Simulation summary

HSE06 hybrid DFT predicts that ordered ZnSe₀.₃₇₅Te₀.₆₂₅ (No. 156) has a calculated largest spacing between adjacent energy levels near the Fermi level of 1.465 eV and a calculated energy gap between occupied and unoccupied states of 1.465 eV.

HSE06 hybrid DFT predicts that K₃Ag₂AuAs₂ (No. 12) has a θD from elastic constants of 157.0 K.

HSE06 hybrid DFT predicts that LaNiBi(110) (No. 216) (7.0 Å film) has a calculated band gap of 0.27 eV.

HSE06 hybrid DFT predicts that a (10-10)-cut slab of Rb₂LiCrI₆ (about 14 Å thick (on the ordered crystal's own axes), with Br for the outermost I) has a CBM depth below vacuum of 3.69 eV.

MACE-MPA-0 (machine-learned potential) gives TiPd₄Ni₃Ge₄ (No. 111) a G_VRH of 20.00 GPa, an E_VRH of 57.13 GPa, an elastic stiffness coefficient c11 of 186.1 GPa, an elastic stiffness coefficient c12 of 88.91 GPa, an elastic stiffness coefficient c13 of 111.2 GPa and an elastic stiffness coefficient c33 of 215.4 GPa.

vdW-DF-C09 gives a neutral Sb vacancy (site 2 of 2) in GeSb2Se4 (R3m) (28-atom cell, from the pure elements) (remark: doubtful: it includes the strain energy of another functional's geometry) a formation energy of 1.12 eV.

r2SCAN meta-GGA gives Cs₂CaICl₃ (No. 71) an atomic volume of 41.3 Å^3/atom.

r2SCAN meta-GGA predicts that a neutral iron-on-titanium antisite defect in Ti₂FeIr (No. 123) (32-atom cell, from the pure elements) (remark: doubtful) has a formation energy of 0.95 eV.